Calculated properties

Calculations on K2 S3 Se1 Ta2 in P3m1, No. 156 with PET-OMat-S (machine-learned potential) (remark: without LO-TO splitting) yield a top optical phonon of 375 cm⁻¹.

With HSE06+D3, we obtain for H4 N1 Na1 S4 W1 in I-4, No. 82 (remark: without LO-TO splitting) a top optical phonon of 3355 cm⁻¹.